First-principles data

Q: What does DFT (r2SCAN) give for hexagonal zirconium(II) oxide?
A: The density is 6.92 g/cm³, the energy above competing phases is -42 meV/atom, the cohesive energy is 7.17 eV/atom and the states at Fermi level is 0.02 per eV per atom.

Q: What does r2SCAN+rVV10 give for P63/mmc Zr(0001) on Pbam Ca2SnO4(010)?
A: The shortest distance across is 2.09 Å and the interface dipole is 0.731 eV.

Task: estimate the DFT (r2SCAN) result for rhombohedral Sc₃B₄O (R3̄m).
Answer: theoretical band gap 0.00 eV

Q: What does r2SCAN+rVV10 give for SrF₂(111) on top of CdBr₂(0001) [4H polytype]?
A: The work of separation is 0.258 J/m², the shortest distance across is 3.46 Å and the interface dipole is 0.350 eV.

Q: What does r2SCAN with HSE06 band edges give for a Mg/SiGe(001) stack?
A: The electron barrier is 0.336 eV and the hole barrier is 0.698 eV.

Task: estimate the r2SCAN+rVV10 result for P42/mnm SnO2(101) on Pnnm RuSb2(010), fit 3.
Answer: work of separation 1.28 J/m², shortest distance across 1.97 Å and interface dipole 0.578 eV

In the lab, the interface of GaN with Al0.25Ga0.75N shows a conduction band offset of 0.36 eV (in size).
Task: estimate the HSE06 + spin-orbit coupling result for the GaN–Al₀.₂₅Ga₀.₇₅N heterointerface, pseudomorphic on GaN(0001).
Answer: electron barrier from the first layer into the second 0.278 eV, theoretical first layer's gap 3.22 eV and theoretical second layer's gap 3.68 eV

Q: What does hybrid DFT (HSE06) give for trigonal Sr₅Cd₃Sb₃F₇ (P3)?
A: The complexity factor of the holes in HSE06 is 3.1, the hole mass in HSE06, in the lightest direction is 0.20 mₑ, the least vertical distance from the holes' band to the next, near its edge, in HSE06 is 0.37 eV, the assured complexity factor of the holes in HSE06 is 3.1 and the assured density-of-states mass of the holes in HSE06 is 0.63 mₑ.

Task: estimate the DFT (r2SCAN) result for orthorhombic CoNi (Pmma).
Answer: density 9.18 g/cm³, energy above competing phases 9 meV/atom, cohesive energy 4.71 eV/atom and states at Fermi level 0.54 per eV per atom

Q: What does HSE06 + spin-orbit coupling give for In0.75Ga0.25As/In0.3125Al0.6875As0.5625Sb0.4375 on InP(001)?
A: The electron barrier from the first layer into the second is 1.07 eV, the hole barrier from the first layer into the second is -0.132 eV, the theoretical first layer's gap is 0.448 eV and the theoretical second layer's gap is 1.38 eV.

Q: What does DFT-PBEsol give for Ca4PtSn3 (P4/mmm)?
A: The bulk modulus is 49 GPa.

Task: estimate the DFT (r2SCAN) result for a Mg/InAs(110) stack.
Answer: interface energy -0.404 J/m²

Task: estimate the HSE06 + spin-orbit coupling result for the In₀.₃₇₅Ga₀.₆₂₅As–InAs₀.₁₂₅P₀.₈₇₅ heterointerface, pseudomorphic on In₀.₃₇₅Ga₀.₆₂₅As(001).
Answer: electron barrier from the first layer into the second 0.194 eV, hole barrier from the first layer into the second 0.312 eV, theoretical first layer's gap 0.743 eV and theoretical second layer's gap 1.25 eV

Q: What does r2SCAN+rVV10 give for MgI₂(0001) on top of V₂O₅(001)?
A: The work of separation is 0.165 J/m², the shortest distance across is 3.22 Å and the interface dipole is -0.763 eV.

Q: What does DFT (r2SCAN) give for rhombohedral Ca₃MgHf₃ZrO₁₂ (R3)?
A: The theoretical band gap is 5.59 eV.

Q: What does HSE06 + spin-orbit coupling give for the In₀.₁₈₇₅Ga₀.₈₁₂₅As₀.₆₈₇₅Sb₀.₃₁₂₅–In₀.₁₈₇₅Al₀.₆₂₅Ga₀.₁₈₇₅As₀.₆₈₇₅Sb₀.₃₁₂₅ heterointerface, pseudomorphic on InP(001)?
A: The electron barrier from the first layer into the second is 0.637 eV, the hole barrier from the first layer into the second is 0.251 eV, the theoretical first layer's gap is 0.569 eV and the theoretical second layer's gap is 1.46 eV.